hybrid DFT (HSE06) gives Ba2AlTaO6 (P4/mmm) a computed band-gap energy of 2.2 eV. RS-DDH predicts that Ba4Sn2SeS7 (P1) (remark: doubtful: the cells may differ in a second way, such as a distortion that only some of them made, so their differences needn't come from the stated change) has a computed band-gap energy of 3.6 eV.